Calculated properties

[transition-state theory on rev-vdW-DF2//r2SCAN+rVV10 (no better than guessing on published processes)] bare TiN(100) versus amorphous Al2O3 with 7.2 OH per nm², initial uptake of bis(tert-butylimido)bis(dimethylamido)molybdenum after the inhibitor 3-hexyne (100 Pa; a layer with a one-molecule gap in each cell wherever it stays), precursor at 10 Pa (remark: this method missed its lab check on sticking probabilities; first steps on ideal surfaces, not a film's selectivity; one patch of a glass that a learned potential made; the limits are for a further step that takes 1 s or no time; the slab has a lower form; this approach missed its lab check on selectivity; uptake on TiN(100) is rough): lower-bound log₁₀ uptake-rate ratio, TiN(100)/Al2O3, at 250 °C = 0.3, lower-bound log₁₀ uptake-rate ratio, TiN(100)/Al2O3, at 350 °C = -21.3, upper estimate of the log10 relative uptake rate, TiN (100) versus Al2O3, at 250 °C = 1.6, upper estimate of the log10 relative uptake rate, TiN (100) versus Al2O3, at 350 °C = -14.5